DFT results

Calculations on IrO6Y2 in P21/c, #14 with r2SCAN yield a wavenumber of the lowest optical phonon at the Γ point of 77 cm^-1.
With r2SCAN+rVV10, we obtain for Cu2MgGeTe4 in I-42m a G-modulus of 21 GPa and an E-modulus of 56 GPa.
Calculations on Rb4Mg3Hg3Te8 in P-1 with HSE06 yield a calculated E_g of 2.3 eV.
With HSE06 with spin-orbit coupling where it matters, averaged at 300 K, over all directions, we obtain for Be2(NH3)B4N4F4 in P3 a HSE06 mean hole effective mass m_h* of 0.94 m_0.
Calculations on BiIrRuSe2Te in Pc, #7 with optB86b-vdW yield a ΔH_f of -0.3 eV per atom.
Calculations on As4Ga2HgSi in I-42m, #121 with HSE06 yield a calculated minimum direct energy gap of 0.90 eV.
With r2SCAN, we obtain for LaNO2Ti in Ima2, #46 a volume per atom of 12 Å3/atom.
With r2SCAN+rVV10, we obtain for IOSc in C2/m, #12 (temperature: 300) a c-axis phonon thermal conductivity κ_ph at room temperature (Boltzmann transport equation, r²SCAN meta-GGA) of 4.21 W m⁻¹ K⁻¹.
Calculations on osbornite (NTi) with a calculation of the electrons' pair interaction (RPA screening on LDA's bands) yield an electron-electron repulsion parameter μ of 0.26.
With r2SCAN+U, we obtain for DyMoO3 in Pnma, #62 a ρ of 8.26 g/cm³ and a formation energy with respect to competing phases of -30 meV per atom.
Calculations on CaNa10O16PdSc6 in C2/m, #12 with r2SCAN yield a volume per atom of 12 Å3/atom.
Calculations on Tl2AgInSb2Te2Se4 in P-3m1 with r2SCAN yield a high-frequency dielectric constant of 20.01, a min. optical phonon freq. of 17 cm^-1, a wavenumber of the highest vibrational mode at the Brillouin zone center with TO–LO splitting of 181 cm^-1, a largest principal refractive index of 4.54 and an average transverse effective charge of indium of 4.96 e.
With r2SCAN, we obtain for Al4GeO8 in C2/m, #12 a volume per atom of 10 Å3/atom.
Calculations on LiLuO2 in P3m1, #156 with r2SCAN yield a volume per atom of 12 Å3/atom.
With HSE06, we obtain for Ti(TeO3)2 in P21/c a calculated minimum direct energy gap of 4.62 eV.
With r2SCAN, we obtain for CoO6Rh3 in R3, #146 a volume per atom of 10 Å3/atom.